DFT results

According to r2SCAN, an O atom (bonded to 3 In and 1 Zn; 2.37 Å from the defect) at interstitial H (charge +1; as a hydroxyl; nearest metals Ga at 2.4 Å, In at 2.5 Å, In at 2.7 Å, In at 2.9 Å and In at 3.0 Å) in amorphous InGaZnO4 (remark: such values missed their lab check; a learned potential made the glass) has a quadrupole coupling C_Q of ¹⁷O of -1.83 MHz and a field-gradient asymmetry η of 0.23.

According to HSE06 on r2SCAN geometries, an O atom (bonded to 2 In and 2 Zn; 3.25 Å from the defect) at interstitial H (charge +1; as a hydroxyl; nearest metals Zn at 2.4 Å, In at 2.5 Å, Zn at 2.5 Å, In at 2.6 Å and In at 2.6 Å) in amorphous In-Ga-Zn oxide (In:Ga:Zn = 4:2:3) (remark: such values missed their lab check; a learned potential made the glass) has a quadrupole coupling C_Q of ¹⁷O of 3.00 MHz.

At the HSE06 on r2SCAN geometries level, an O atom (bonded to 4 In; 3.88 Å from the defect) at an O vacancy holding two H (charge +2; as one H on metal and a hydroxyl; the missing O was bonded to 2 In and 2 Zn; nearest metals In at 2.0 Å, Zn at 2.1 Å, In at 2.7 Å, Zn at 3.3 Å and Zn at 3.4 Å) in amorphous In-Zn oxide (In:Zn = 2:1) (remark: such values missed their lab check; a learned potential made the glass; the sign means little, as η is near 1) shows a quadrupole coupling C_Q of ¹⁷O of -2.24 MHz.

According to LAK on r2SCAN geometries, an O atom (bonded to 1 Ga and 3 Zn; to 1 Ga and 2 Zn without the defect; 3.19 Å from the defect) at interstitial H (charge -1; as H on metal; nearest metals Ga at 1.6 Å, Ga at 2.4 Å, Zn at 2.4 Å, Ga at 2.8 Å and Zn at 2.9 Å) in amorphous InGaZnO_x (In/Ga/Zn molar ratio 1/3/2) (remark: such values missed their lab check; a learned potential made the glass; usually not the lowest form at this charge; includes a lasting rearrangement of the glass) has a quadrupole coupling C_Q of ¹⁷O of 3.27 MHz.